DFT results

## free-standing ZrO2 slab (parent phase: monoclinic P21/c, orientation: (-111), cation layers: 6), bare, doped with 1 Ta for Zr and 1 N for O per 44 Å² cell, dopants in the middle layers
r2SCAN+rVV10 results
remark: not checked against measurements
minimum Ta–N distance: 1.99 Å
average bond vector change in regions remote from the dopants: 0.01 Å